First-principles data

crystal; space group; method; r2SCAN gap with the coupling [eV]; expt.
monoclinic Ba6BiSb2As; P2_1/c, no. 14; r²SCAN + spin-orbit coupling; 0.79; -
rhombohedral K2TlRh3F12 (potassium thallium rhodium fluoride); R-3m, no. 166; r²SCAN + spin-orbit coupling; 1.30; -
La3BSe6; Cmc21; r²SCAN + spin-orbit coupling; 1.83; -
C10H14N4S2; P21/c; r²SCAN + spin-orbit coupling; 3.53; -
triclinic AgZnF5 (silver zinc fluoride); P-1, no. 2; r²SCAN + spin-orbit coupling; 0.31; -
KBa4Sb3O12; Im-3m; r²SCAN + spin-orbit coupling; 2.90; -
orthorhombic Cs2BiSb2 (cesium bismuth antimonide); Fmmm, no. 69; r²SCAN + spin-orbit coupling; 0.30; -
tetragonal LaBi2O4At; P4/mmm, no. 123; r²SCAN + spin-orbit coupling; 0.28; -
Li2NbVOs2Ge2; P-4m2; r²SCAN + spin-orbit coupling; 0.17; -
Tl3ScF6; Fm-3m; r²SCAN + spin-orbit coupling; 3.03; -
C10H7Br5O; P-1; r²SCAN + spin-orbit coupling; 3.44; -
half-Heusler LuNiBi; F-43m; r²SCAN + spin-orbit coupling; 0.14; -
orthorhombic CsCaRhF6 (cesium calcium rhodium fluoride); Imma, no. 74; r²SCAN + spin-orbit coupling; 1.48; -
triclinic CuInI3Br; P1, no. 1; r²SCAN + spin-orbit coupling; 1.46; -
PbCH5SBr3; Pm; r²SCAN + spin-orbit coupling; 1.01; -
triclinic KRhAs2O7; P-1, no. 2; r²SCAN + spin-orbit coupling; 1.87; -
triclinic C20H12Cd3N2O12; P-1, no. 2; r²SCAN + spin-orbit coupling; 2.87; -
hexagonal Li3Sb; P63/mmc; r²SCAN + spin-orbit coupling; 0.66; band gap 1.0 eV (α, Na3As type, thermal gap, approximate)
Cu6NbVTe8; P-42m; r²SCAN + spin-orbit coupling; 0.73; -
Cs4PbMg3F12; R-3m; r²SCAN + spin-orbit coupling; 5.10; -
monoclinic Cs6HI3Cl2; C2/m, no. 12; r²SCAN + spin-orbit coupling; 3.72; -
monoclinic Li3In(BO3)2; P2_1/c, no. 14; r²SCAN + spin-orbit coupling; 4.28; -
monoclinic NaBa2NpO6 (sodium barium neptunium oxide); C2/m, no. 12; r²SCAN + spin-orbit coupling; 1.03; -
orthorhombic K2TiTeS2; Cmcm, no. 63; r²SCAN + spin-orbit coupling; 0.86; -